First-principles data

| crystal | space group | system | functional | atomic volume [Å³/atom] |
|---|---|---|---|---|
| AlNbO4 (aluminum orthoniobate) | P2/c | - | r²SCAN | 10.0 |
| Fe7SnAl4 | P-3m1 | - | HSE06 | 13.7 |
| Mg4La4Zn3CdIn4 | P-43m | - | PET-OMat-S (machine-learned potential) | 25.3 |
| TaMoCN | P3m1 | - | PBEsol | 10.5 |
| YAg3Sb2 | P-3m1 | - | SevenNet-0 (machine-learned potential) | 22.9 |
| GdTe2 (gadolinium ditelluride) | P4/nmm | +2% axial strain in the [001] direction | PET-OMat-S (machine-learned potential) | 30.4 |
| La6As3PSe2 | C2/m | - | HSE06 | 28.7 |
| CoRu2Ni3GeSi5 | P4mm | - | MACE-MPA-0 (machine-learned potential) | 12.4 |
| ZrIr6Al | P4/mmm | -2% axial strain in the [001] direction | HSE06 | 14.5 |
| SrCd2F6 | C2/m | - | LDA | 16.0 |
| Ti2Mo3 | C2/m | - | MACE-MPA-0 (machine-learned potential) | 15.8 |
| LaYO3 (lanthanum yttriate) | R-3 | R-3-ordered, unlike-pair fraction 56% | SevenNet-l3i5+D3(BJ) (machine-learned potential) | 15.9 |